Calculated properties

Calculations on monolayer GaInS₂Se in the α-In₂Se₃ structure (bottom to top: S-Ga-Se-In-S) (polar form = fourfold metal below, reversed form = fourfold metal above, evaluated at the polar form's lattice) with r2SCAN+rVV10 (remark: not checked against measurements) yield a Ga–S distance, CN(Ga) = 6 of 2.44 angstrom, a Ga–Se distance, CN(Ga) = 6 of 2.71 angstrom, an In–S distance, CN(In) = 4 of 2.50 angstrom and an In–Se distance, CN(In) = 4 of 2.51 angstrom. Calculations on a substitutional Si impurity at the Ga site complexed with a substitutional Fe impurity at the Ga site in beta-gallium oxide [C2/m, monoclinic] (charge +1, spin 5/2, on the Ga site with 4 O at a mean 1.84 Å and the Ga site with 6 O at a mean 2.00 Å, about Cs symmetry, nucleus: O with 1 Si at 1.65 Å and 1 Fe at 2.10 Å, 2.1 Å from the atom with the most spin) with HSE06 yield a ¹⁷O Fermi contact term of -9.75 MHz, an anisotropic part b of the ¹⁷O hyperfine interaction (A∥ = a_iso + 2b) of -2.43 MHz, a ¹⁷O NQCC of -3.51 MHz, an asymmetry of the EFG tensor of 0.09, a local spin population from Voronoi analysis of 0.066 electrons and a l = 0 projected spin population in the atom's PAW sphere of 0.006 electrons. Calculations on an H atom (neighbours In at 1.87 Å (which has 4 O), In at 1.99 Å (5 O); nearest O at 2.69 and 2.72 Å) at interstitial H (charge -1; as H on metal; nearest metals In at 1.9 Å, In at 2.0 Å, Zn at 2.7 Å, In at 3.2 Å and In at 3.4 Å) in amorphous In-Zn oxide (In:Zn = 5:1) with LAK on r2SCAN geometries (remark: such values missed their lab check, which had only other elements; a learned potential made the glass; usually not the lowest form at this charge) yield an electric quadrupole coupling constant C_Q of the ²H nucleus of 0.035 MHz and an asymmetry η_Q of the quadrupole coupling tensor of 0.76. With rev-vdW-DF2, we obtain for the reaction Ta((CH3)3CN)(N(CH3)2)2(NH2)* → Ta((CH3)3CN)(N(CH3)2)2* + NH2* on N-terminated ε-TaN(10-11) (remark: this method missed its lab check; the barrier may be far too high, as the path may not begin at the reactant's lowest pose) a forward activation barrier from the adsorbed reactant of 0.91 eV. With PW6B95-D3(BJ)//ωB97X-D3(BJ), we obtain for the product complex of the gas-phase silylation Cu(iPr-amd) + SiHCl3 → Cu(SiCl3) + HiPr-amd (singlet; HiPr-amd: N,N'-diisopropylacetamidine, iPr-amd: N,N'-diisopropylacetamidinate) (remark: not checked against measurements) a H − H(separated reactants) at 298 K of -206.9 kJ/mol. With LDA, we obtain for Hf₀.₅Zr₀.₅O₂:S in the polar Pca21 orthorhombic phase, 1.56% anion-site substitution (σ = 0, Hf₁₆Zr₁₆O₆₃S SQS (one configuration), homogeneous P reversal through Pbcm, O anions traversing the metal planes) (remark: not checked against measurements) an activation barrier for ferroelectric switching of 132.6 meV per formula unit, an energy of the switched state relative to the initial state, with the dopant sites unchanged of 1.0 meV per formula unit and a switched charge density along c divided by two (P_s) of 63.7 μC cm⁻². Calculations on a Ga vacancy near the Si₃N₄ interface on both polar faces of Al₀.₂₅Ga₀.₇₅N (IF 1, metal-face (0001) Al₀.₂₅Ga₀.₇₅N against Si₃N₄, depth 5.8 Å in Al₀.₂₅Ga₀.₇₅N, NN: 4 N) with HSE06 (remark: one site in one model; this method missed its lab check) yield an isotropic N-14 hyperfine coupling constant of the atom with the largest spin density, charge state -1 of 18.8 MHz. With r2SCAN+rVV10 on rev-vdW-DF2 geometries, we obtain for an ordered monolayer of the sulfonic acid C18H38O3S (R-SO3H → RSO3* + H*, R = octadecyl, H* on a surface anion) on bare tetragonal SrTiO3(001), SrO-ended (2.2 molecules/nm², 2 per cell) (remark: this kind of calculation missed its lab check; such changes were mostly too negative) a work function change upon coating (vacuum level shift, no band bending) of 1.76 eV. Calculations on a substitutional N impurity at the O site complexed with a substitutional Mg impurity at the Sc site in cubic scandium oxide (lowest formation energy configuration for each q) with HSE06 (remark: not checked against measurements) yield a (+2/+1) charge transition level above the VBM of 2.16 eV, a pressure coefficient of the (+2/+1) transition level relative to the valence band maximum of -25 meV/GPa and a d[E_C − ε(+2/+1)]/dP of 33 meV/GPa. Calculations on RhOCp adsorbed on Rh(100) with rev-vdW-DF2 (remark: a bond is so stretched that an adsorbate may be little more than its pieces) yield a net Bader charge of the adsorbate of -0.60 e, a ΔWF on adsorption, 1.16 nm² per adsorbate of -0.67 eV and a highest harmonic vibrational frequency of the adsorbate of 3107 cm^-1. Calculations on a Zn atom (bonded to 4 O at 1.92 to 2.07 Å) (the higher in coupling of 2 such) in amorphous oxide of In and Zn in the atomic ratio 1:2 (quenched structure 4, no defects) with LAK on r2SCAN geometries (remark: such values missed their lab check; a learned potential made the glass; the sign means little, as η is near 1) yield a ⁶⁷Zn NQCC (C_Q) of 22.4 MHz. With r2SCAN with semicore states, we obtain for an In atom (bonded to 6 O at 2.09 to 2.30 Å) in amorphous In-Ga-Zn-O (In:Ga:Zn = 5:1:6) (quenched structure 7, no defects) (remark: such values missed their lab check, which had only other elements; a learned potential made the glass) a ¹¹⁵In quadrupolar coupling constant C_Q of -170 MHz.